Simulation summary

[r2SCAN on HSE06 geometries] alpha-Al2O3 (space group R-3c), O vacancy adjacent to La at the Al position, charge +1, spin 1/2, about C1 symmetry, nucleus: Al with 5 O at 1.78 to 2.00 Å, 2.94 Å from the atom with the most spin (remark: the sign means little, as η is near 1): ²⁷Al C_Q = 3.85 MHz
[HSE06 hybrid DFT] wurtzite AlN (space group P63mc), C on N's site next to C on N's site, charge +1, spin 1/2, about Cs symmetry, nucleus: Al with 4 N at 1.88 to 1.90 Å, 4.92 Å from the atom with the most spin, mean of 2 alike (remark: this charge is never the stable one): ²⁷Al C_Q = 1.71 MHz, asymmetry parameter of the electric-field-gradient (EFG) tensor = 0.74, net spin within the atom's Voronoi cell = 0.003 electrons, local s-channel spin population (PAW-sphere projection) = 0.001 electrons, p-orbital spin population in the atom's PAW sphere = 0.001 electrons